Within HSE, Mg<sub>4</sub>FeO<sub>5</sub> in P-1, no. 2 is found to have a calculated direct band gap of 3.81 eV.
Within HSE, TlGaUCl<sub>6</sub> in P-31c, no. 163 is found to have a calculated direct band gap of 2.76 eV.
BaBiTaO<sub>6</sub> in P-31c, no. 163 was studied in HSE, where its calculated direct band gap equals 3.00 eV, its calculated energy gap including spin-orbit interaction equals 2.99 eV and its calculated min. direct gap (incl. SOC) equals 3.02 eV.
Within HSE, YAg(SO<sub>4</sub>)<sub>2</sub> in P2<sub>1</sub>/m, no. 11 is found to have a calculated direct band gap of 5.83 eV and a calculated energy gap including spin-orbit interaction of 5.01 eV.
Within HSE, CaSnS<sub>2</sub> in Pmn2<sub>1</sub>, no. 31 is found to have a calculated direct band gap of 0.97 eV, a calculated energy gap including spin-orbit interaction of 0.92 eV and a calculated min. direct gap (incl. SOC) of 0.93 eV.
Within HSE, Cm3NbO7 in Cmcm is found to have a calculated direct band gap of 3.73 eV and a calculated energy gap including spin-orbit interaction of 3.22 eV.
Within r²SCAN, CuInF<sub>5</sub> in C2/c, no. 15 is found to have a calculated direct band gap of 1.63 eV.
AlS in Pnnm, no. 58 was studied in HSE, where its calculated direct band gap equals 2.68 eV and its calculated energy gap including spin-orbit interaction equals 2.58 eV.
C<sub>27</sub>H<sub>20</sub>Br<sub>2</sub>O<sub>3</sub> in P1, no. 1 was studied in HSE, where its calculated direct band gap equals 3.65 eV and its calculated energy gap including spin-orbit interaction equals 3.64 eV.
Ba<sub>2</sub>GeBr<sub>6</sub> in P2<sub>1</sub>/c, no. 14 was studied in HSE, where its calculated direct band gap equals 3.93 eV and its calculated energy gap including spin-orbit interaction equals 3.81 eV.
La<sub>17</sub>Al<sub>4</sub>Ge<sub>9</sub>N<sub>33</sub> in F-43m, no. 216 was studied in HSE, where its calculated direct band gap equals 2.83 eV and its calculated energy gap including spin-orbit interaction equals 2.83 eV.
MgZnSi2O6 in C2/c was studied in HSE, where its calculated direct band gap equals 6.21 eV and its calculated energy gap including spin-orbit interaction equals 6.01 eV.